Computed values

YCrSeO6 (P-31c) by r²SCAN+U → upper limit of the phonon spectrum 750 cm-1, mean vibrational frequency 413 cm-1, Debye temperature from the mean phonon frequency 792 K, largest phonon band gap 40 cm-1, ZPVE 76.8 meV atom⁻¹, heat capacity per unit mass at constant volume and 298 K 0.505 J g⁻¹ K⁻¹